Simulation summary

Formula & Space group & System & Theory & Result \\
\hline
scandium aluminum chloride (ScAlCl$_{6}$) & R3 & - & r2SCAN+D3(BJ) & formation enthalpy -2.1 eV per atom \\
Ag₂In₂STe₂Se & C2 & - & vdW-DF2 & Voigt–Reuss–Hill shear modulus 10.39 GPa; E$_{VRH}$ 28.20 GPa; highest zone-center phonon frequency of the computed cell 241.3 cm-1; polycrystalline Poisson's ratio ν (Hill average) 0.357; longitudinal sound speed in the polycrystalline material 3.054 km/s; transverse acoustic velocity v$_{T}$ in polycrystalline form 1.441 km/s \\
Ga7P2Sb5 & Cm & Sn substituting for Ga (site 1 of 7), 1 in 21 & r2SCAN+D3(BJ) & substitution energy E$_{sub}$ 1.3 eV \\
NbAs$_{2}$ (niobium diarsenide) & C2/m & (100) surface, film thickness 12.2 Å & r2SCAN & E$_{vac}$ − E$_{F}$ 4.9 eV \\
Sc2In2GaN5 & R-3m & - & N12-SX & computed max. energy gap near E$_{F}$ 2.802 eV; computed occupied-unoccupied gap 2.802 eV \\
Hf-Pt-Pd compound HfPt$_{3}$Pd$_{4}$ & C2/m & titanium dopant on a hafnium site, substitution level 1/4 & HSE06 & density of states N(E) averaged over approximately E$_{F}$ ± 0.4 eV 0.534 states/eV per atom \\
hafnium zinc gallium nitride (Hf$_{4}$ZnGaN$_{2}$) & P-6m2 & neutral vacancy on the zinc sublattice, 32-atom cell, chemical potentials of the pure elements & PET-OMat-S (machine-learned potential) & defect formation enthalpy ΔH$_{f}$ 1.9 eV \\
W-Co-Pt compound WCo$_{2}$Pt & I-4m2 & (100) surface, film thickness 5.5 Å & LDA & E$_{vac}$ − E$_{F}$ 5.2 eV \\
titanium tantalum niobium carbide (TiTaNb$_{2}$C$_{3}$) & R3m & - & PBEsol & lowest Γ-point phonon frequency excluding acoustic modes (imaginary reported as negative) 79.93 cm-1 \\
Cl$_{3}$INV & - & sulfur dopant on a chlorine site (site 3 of 3) in a sheet, doped with 8.33% sulfur & PBEsol & total spin moment per cell 1 Bohr magnetons; largest local magnetic moment (spin contribution) 0.279 Bohr magnetons \\
Sr-Ca-Au-Al compound SrCaAuAl & Amm2 & - & r2SCAN & a-axis length 4.536 Å; cell parameter along the b axis 4.447 Å; length of lattice vector c 11.61 Å; theoretical density 4.985 g/cm^3; mean nearest-neighbour distance 2.902 Å; shortest nearest-neighbor distance 2.598 Å \\
Pt3Ni2Al & Cmmm & - & r2SCAN & density of states N(E) averaged over approximately E$_{F}$ ± 0.4 eV 0.811 states/eV per atom; degree of spin polarisation around E$_{F}$ -59.03 %; largest local magnetic moment (spin contribution) 0.962 Bohr magnetons \\